Simulation summary

We ran r2SCAN on an orthorhombic CaAuIn2(001) slab (Cmcm, orthorhombic) (11.3 Å thin film) and found that its surface formation energy is 1.0 J m-2.